{"compound": "Hf2Pt9Ga", "space_group": "P4/mmm", "system": "neutral vacant platinum site (site 1 of 4), calculated in a cell of 24 atoms", "method": "N12", "average DOS within approximately ±0.4 eV of the Fermi level [states/eV per atom]": 0.415}
{"compound": "ceria (CeO2)", "system": "substitutional potassium on the cerium site, sublattice concentration 1/8", "method": "LDA", "net spin magnetic moment per cell [μ_B]": 3, "maximum spin magnetic moment on a single atom [μ_B]": 0.177}